With rev-vdW-DF2, we obtain for SiH₃ on N(CH₃)₂-precovered Mo(110) (2.7 N(CH₃)₂/nm²) (1.12 nm² cell) a shortest bond from adsorbate Si to surface Mo of 2.45 Å, a shortest bond from adsorbate H to surface Mo of 1.81 Å and a longest Si-H bond length within the adsorbate of 1.80 Å.

With r2SCAN+rVV10, we obtain for substitutional Sn on the W site next to Se vacancy in freestanding 2H-WSe₂ monolayer (remark: a lower bound, as the guest's own compounds aren't counted; not checked against measurements) a formation energy when neutral (W-rich, with Sn from α-Sn) of 5.02 eV and a formation energy when neutral (Se-rich, with Sn from α-Sn) of 4.21 eV.

With RPBE + transition-state theory with r2SCAN vibrations, we obtain for HfAl (Cmcm) (0.2 at.% excess Hf) (remark: the same calculation in r2SCAN missed its lab check on diffusion in compounds; a lower path may exist) a Arrhenius activation energy at 300 °C of the net-transport (not tracer) diffusivity of Al (along a) of 2.46 eV, a log10 of the net-transport (not tracer) diffusivity of Al in cm²/s at 100 °C (along a) of -37.2, a log10 of the net-transport (not tracer) diffusivity of Al in cm²/s at 300 °C (along a) of -25.6 and a log10 of the net-transport (not tracer) diffusivity of Al in cm²/s at 400 °C (along a) of -22.4.

Calculations on silicon on a lattice site (Si_C) in diamond (carbon) (neutral) with HSE06 (partly with r2SCAN force constants) + T-matrix and Boltzmann transport (remark: the same calculation in r2SCAN missed its lab check) yield a lattice thermal conductivity at 300 K (1e17 defects/cm³) of 2600 W/(m K), a lattice thermal conductivity at 300 K (1e18 defects/cm³) of 2500 W/(m K), a lattice thermal conductivity at 300 K (1e19 defects/cm³) of 1950 W/(m K), a lattice thermal conductivity at 300 K (1e20 defects/cm³) of 1030 W/(m K) and a lattice thermal conductivity at 300 K (1e21 defects/cm³) of 435 W/(m K).

Calculations on the reaction Ge (second layer) + Si (top layer) → Ge (top layer) + Si (second layer) (direct exchange between the top two layers; the two bonded atoms swap places directly, with no adatom or vacancy to help) on Cl-terminated Si(001)-(2×1) under +3.0% in-plane strain (2.51 nm² cell) with transition-state theory on r2SCAN+rVV10 (remark: not checked against measurements) yield a log10 of the rate constant of crossing the barrier in s⁻¹ (400 °C) of -13.2, a log10 of the rate constant of crossing the barrier in s⁻¹ (600 °C) of -7.1, a log10 of the rate constant of crossing the barrier in s⁻¹ (800 °C) of -3.3 and a log10 of the rate constant of crossing the barrier in s⁻¹ (1000 °C) of -0.6.

Calculations on the reaction (O)2AlEt* + H2O → (O)2Al(OH)* + C2H6 (co-reactant's ligand exchange; following O-H* + AlEt3 → O-AlEt2* + C2H6 and then O-H* + O-AlEt2* → (O)2AlEt* + C2H6; the grafted Al is bonded to one Al, two O and one OH of the surface) on hydroxylated α-Al₂O₃(0001) surface (15.3 bridging OH nm⁻²) (1.37 nm² cell) with ωB97M-V//r2SCAN+rVV10 (remark: r2SCAN+rVV10 missed its lab check on barriers; a higher saddle may lie on the way; the saddle covers only a later part of the step) yield an activation barrier (from the adsorbed state) of 0.86 eV, a transition-state energy (relative to the separated reactants) of 0.22 eV and a reverse barrier (from the adsorbed products) of 1.45 eV.

Calculations on the gas-phase reaction SiMe3(OiPr) → SiHMe3 + Me2CO with CCSD(T)//PBE0-D3(BJ) (remark: not checked against measurements) yield a reaction enthalpy at 298 K of 157.5 kJ/mol.

With PBE0-D3(BJ)//ωB97X-D3(BJ), we obtain for the gas-phase dissociative electron attachment e⁻ + SiMe2Et → SiMe2⁻ + C2H5 (remark: not checked against measurements) a thermochemical threshold energy at 0 K of 2.08 eV.

Calculations on orthorhombic nickel monosilicide (#59) (axes a < b < c) with RPBE + Boltzmann transport with electron-phonon scattering (remark: the same calculation in r2SCAN missed its lab check on Hall coefficients for a constant mean free path) yield an ordinary weak-field Hall coefficient at 295 K (negative if electron-like) (field along a) of 1.05 ×10⁻¹⁰ m³/C, an ordinary weak-field Hall coefficient at 295 K (negative if electron-like) (field along b) of -1.65 ×10⁻¹⁰ m³/C, an ordinary weak-field Hall coefficient at 295 K (negative if electron-like) (field along c) of 1.21 ×10⁻¹⁰ m³/C, an ordinary weak-field Hall coefficient at 295 K (negative if electron-like) (averaged over directions) of 0.201 ×10⁻¹⁰ m³/C and a phonon-limited Hall mobility at 295 K (from the means over directions) of 1.9 cm²/(V s).

With transition-state theory on r2SCAN+rVV10, we obtain for a single Kr atom on a pristine freestanding hexagonal SiO₂ bilayer (remark: not checked against measurements; rough, by a factor of ten or more; no tunnelling) a log10 of the rate of crossing the barrier through the sheet in s⁻¹ (per opening, from the gas at 1 bar, 25 °C) of -24.9, a log10 of the prefactor for crossing the barrier through the sheet in s⁻¹ (per opening, from the gas at 1 bar, 25 °C) of 5.3, a log10 of the rate of crossing the barrier through the sheet in s⁻¹ (per opening, from the gas at 1 bar, 400 °C) of -7.9 and a log10 of the prefactor for crossing the barrier through the sheet in s⁻¹ (per opening, from the gas at 1 bar, 400 °C) of 5.5.

With PBE0-D3(BJ) on r2SCAN+rVV10 geometries, we obtain for the reaction Si-CH3 + NH3 → Si-NH2 + CH4 of one molecule with one Si-CH3 bond in Si₂₇C₁₈O₄₅H₅₄ supercell representing low-k OSG (SiCOH) with 2 terminal methyls per 3 Si (at one 1.83 Å bond picked for a low transition state, with the attacked Si bonded to 3 O and 1 C, and the leaving C to 3 H and 1 Si at angles of 110°, 110° and 112° to the bond) (remark: barely checked against measurements; the glass is a bond-switching model; probably about 0.2 eV too low, to judge by coupled cluster on molecules) a transition-state energy (relative to the free gas and the empty glass) of 1.85 eV and an activation barrier (from the molecule's lowest state beside the bond) of 1.54 eV.

Calculations on a Ga atom (bonded to 4 O; 3.53 Å from the defect) at interstitial H (charge -1; as H on metal; nearest metals Zn at 1.6 Å, Zn at 1.9 Å, In at 2.5 Å, Zn at 2.7 Å and In at 2.8 Å) in amorphous InGaZnO4 (cooled at 3 K/ps) with LAK on r2SCAN geometries (remark: such values missed their lab check; a learned potential made the glass; usually not the lowest form at this charge; includes a lasting rearrangement of the glass) yield a quadrupole coupling C_Q of ⁷¹Ga of 13.7 MHz.